- isolated N⁰–Sc⁰ atom pair, lowest potential curve found, separated-atom asymptote set to zero: scalar-relativistic MP2 (remark: not checked against measurements) E_int at R = 0.35 Å 943.0 eV, E_int at R = 0.4 Å 683.9 eV, E_int at R = 0.45 Å 511.6 eV, E_int at R = 0.6 Å 216.4 eV, E_int at R = 0.7 Å 119.5 eV, E_int at R = 0.8 Å 65.28 eV
- an isolated pair of neutral Cl and Sb atoms, lowest electronic state found, relative to the separate atoms: scalar-relativistic CCSD(T) (remark: not checked against measurements) E_int at R = 0.4 Å 2901.4 eV, E_int at R = 0.45 Å 2108.2 eV, E_int at R = 0.5 Å 1576.7 eV, E_int at R = 0.6 Å 937.2 eV, E_int at R = 0.7 Å 557.9 eV, E_int at R = 0.8 Å 342.0 eV
- an isolated pair of neutral Kr and Lu atoms, lowest electronic state found, relative to the separate atoms: scalar-relativistic Hartree-Fock (remark: not checked against measurements) E_int at R = 3.75 Å 0.114 eV
- isolated Si⁰–Se⁰ atom pair, lowest potential curve found, separated-atom asymptote set to zero: scalar-relativistic MP2 (remark: not checked against measurements) E_int at R = 0.5 Å 968.5 eV, E_int at R = 0.6 Å 550.3 eV, E_int at R = 0.7 Å 316.3 eV, E_int at R = 0.8 Å 192.3 eV, E_int at R = 0.9 Å 123.0 eV, E_int at R = 1 Å 80.92 eV
- isolated Cr⁰–Rh⁰ atom pair, lowest potential curve found, separated-atom asymptote set to zero: scalar-relativistic ωB97M-V (remark: not checked against measurements) E_int at R = 0.6 Å 985.4 eV, E_int at R = 0.7 Å 537.5 eV, E_int at R = 0.8 Å 302.7 eV, E_int at R = 0.9 Å 176.9 eV, E_int at R = 1 Å 105.3 eV, E_int at R = 1.1 Å 62.52 eV
- an isolated pair of neutral Si and Ta atoms, lowest electronic state found, relative to the separate atoms: scalar-relativistic ωB97M-V (remark: not checked against measurements; lacks spin-orbit coupling, which matters here) E_int at R = 1.5 Å 11.70 eV, E_int at R = 1.6 Å 6.440 eV, E_int at R = 1.8 Å 0.541 eV, E_int at R = 2 Å -1.914 eV, E_int at R = 2.2 Å -2.491 eV
- isolated Rb⁰–W⁰ atom pair, lowest potential curve found, separated-atom asymptote set to zero: scalar-relativistic LDA (remark: not checked against measurements; lacks spin-orbit coupling, which matters here) E_int at R = 1.1 Å 142.3 eV, E_int at R = 1.2 Å 92.44 eV, E_int at R = 1.3 Å 60.77 eV, E_int at R = 1.4 Å 39.95 eV, E_int at R = 1.5 Å 26.32 eV, E_int at R = 1.6 Å 17.07 eV
- isolated Ni⁰–Hg⁰ atom pair, lowest potential curve found, separated-atom asymptote set to zero: scalar-relativistic ωB97M-V (remark: not checked against measurements) E_int at R = 0.35 Å 7896.6 eV, E_int at R = 0.4 Å 5378.0 eV, E_int at R = 0.45 Å 3792.8 eV, E_int at R = 0.5 Å 2734.6 eV, E_int at R = 0.6 Å 1448.7 eV, E_int at R = 0.7 Å 797.6 eV
- isolated Sc⁰–Cr⁰ atom pair, lowest potential curve found, separated-atom asymptote set to zero: scalar-relativistic LDA (remark: not checked against measurements) E_int at R = 0.2 Å 9526.1 eV, E_int at R = 0.25 Å 5939.6 eV, E_int at R = 0.3 Å 3846.8 eV, E_int at R = 0.35 Å 2572.7 eV, E_int at R = 0.4 Å 1786.5 eV, E_int at R = 0.45 Å 1288.4 eV
- isolated Ne⁰–Lu⁰ atom pair, lowest potential curve found, separated-atom asymptote set to zero: scalar-relativistic MP2 (remark: not checked against measurements; less sure, as one determinant describes the pair poorly) E_int at R = 0.9 Å 115.6 eV
- isolated Sr⁰–Hg⁰ atom pair, lowest potential curve found, separated-atom asymptote set to zero: scalar-relativistic CCSD(T) (remark: not checked against measurements) E_int at R = 1.6 Å 26.09 eV, E_int at R = 1.8 Å 13.88 eV, E_int at R = 2 Å 7.709 eV, E_int at R = 2.2 Å 4.483 eV, E_int at R = 2.4 Å 2.490 eV, E_int at R = 2.6 Å 1.362 eV
- isolated Fe⁰–Ni⁰ atom pair, lowest potential curve found, separated-atom asymptote set to zero: scalar-relativistic LDA (remark: not checked against measurements) E_int at R = 0.25 Å 7798.6 eV, E_int at R = 0.3 Å 5032.0 eV, E_int at R = 0.35 Å 3426.7 eV, E_int at R = 0.4 Å 2413.1 eV, E_int at R = 0.45 Å 1653.7 eV, E_int at R = 0.5 Å 1150.0 eV